First-principles data

Br2ILi (space group P63/mmc), -1% [1-100] uniaxial strain by r²SCAN (remark: doubtful) => ε∞ (isotropic average) 4.463, long-wavelength refractive index n∞ averaged over polarisation directions 2.113
InOY3 (space group Pm-3m) by PBEsol => DOS near EF (about ±0.2 eV) 0.550 states/eV per atom, Hill-averaged shear modulus GH 53.25 GPa, Hill Young's modulus EH 133.4 GPa, elastic stiffness constant C11 161.5 GPa, elastic stiffness constant C12 54.20 GPa, elastic stiffness constant C44 52.98 GPa
AuKNa2Se2 (space group Pnnm) by r²SCAN => total (electronic + ionic) dielectric constant 10
Mn2Co4In5Ga (space group I4/mmm) by PBEsol+DMFT => maximum dynamically screened moment of a d shell in the paramagnetic state 3.124 Bohr magnetons, largest instantaneous d-electron local moment 3.351 Bohr magnetons
GaHgSbTe (space group R3m) by r²SCAN => volume 32 Å^3/atom
MgRbSb (space group P4/nmm), external pressure of 1.5 GPa by HSE06 => calculated minimum direct energy gap 1.753 eV
O6Ta3Zr (space group R-3) by r²SCAN => mass density 8.666 g/cm^3, mean NN distance 2.051 angstrom, cell parameter a 8.160 angstrom, lattice parameter c 14.55 angstrom, average distance from Ta to its 5 nearest neighbors 2.139 angstrom
MgSnTi2 (space group P4/mmm) by PBEsol => DOS near EF (about ±0.2 eV) 1.011 states/eV per atom, average vF 3.061 10⁵ m/s, Hill-averaged shear modulus GH 58.44 GPa, Hill Young's modulus EH 146.2 GPa, elastic stiffness constant C11 143.7 GPa, elastic stiffness constant C12 74.27 GPa
Nb4N5 (space group I4/m), +1.5% uniaxial strain along [100] by v2-sregTM => DOS near EF (about ±0.2 eV) 0.228 states/eV per atom
BrClIInMg (space group Pmmm) by PBEsol => volume 29 Å^3/atom
Al3As3GaSb (space group Pmm2) by r2SCAN+D4 => volume 24 Å^3/atom
B2GaNP2 (space group P3m1) by LDA (remark: doubtful) => electron effective mass 0.25 mₑ
N4Ti3 (space group I-43d), same cell size and shape as Zr3N4 by GW (G₀W₀@r2SCAN) => calculated minimum direct energy gap 1.042 eV
Mg2S3SeZn2 (space group P3m1), +2% [11-20] uniaxial strain by r2SCAN+D4 => calculated E_gap 2.4 eV
Bi3SbSe6 (space group Pm) by r2SCAN+D3(BJ) => mass density 7.096 g/cm^3, mean NN distance 2.839 angstrom, cell parameter a 7.136 angstrom, lattice constant b 4.111 angstrom, lattice parameter c 10.04 angstrom, β (conventional cell) 103.7 deg
CaAg2Te2 (space group P-3m1) by mBEEF => formation energy -0.8 eV atom⁻¹